amorphous Si3N4 surface with 4.3 NH2 nm⁻² and 4.3 NH nm⁻², reaction [C2H3O2]* + MoO2Br2 → Br* + [C2H3O2]MoO2Br at a full inhibitor layer of acetic acid (bound by AcOH + NH2* → C2H3O2* + NH3; 4.3 per nm²), 1.16 nm² cell, gas at 10 Pa
functional: transition-state theory on optB88-vdW//r2SCAN+rVV10
remark: not checked against measurements; from a constrained structure, not a true saddle; its edge-sharing tetrahedra may be unusually reactive; one patch of a glass that a learned potential made; the separated products may be too high; the slab has a lower form; with estimated vibrations
log10 of the net rate per site in s⁻¹ at 250 °C, ignoring competing reactions: -14.1
log10 of the net rate per site in s⁻¹ at 400 °C, ignoring competing reactions: -11.1
log10 of the net rate per site in s⁻¹ at 550 °C, ignoring competing reactions: -9.2

a-SiO2 with a surface OH coverage of 4.1 per nm², reaction O-[C3H9Si]* + MoO2Cl2 → O-MoO2Cl* + [C3H9Si]Cl at a full inhibitor layer of hexamethyldisilazane (bound by SiMe3(NHSiMe3) + H* → SiC3H9* + SiC3H11N; 2.8 per nm²), less one molecule per cell,, 1.45 nm² cell, gas at 10 Pa
functional: transition-state theory on rev-vdW-DF2//r2SCAN+rVV10
remark: not checked against measurements; one patch of a glass that a learned potential made; the slab has a lower form; with estimated vibrations
log10 of the net rate per site in s⁻¹ at 250 °C, ignoring competing reactions: -11.4
log10 of the net rate per site in s⁻¹ at 400 °C, ignoring competing reactions: -9.0
log10 of the net rate per site in s⁻¹ at 550 °C, ignoring competing reactions: -7.3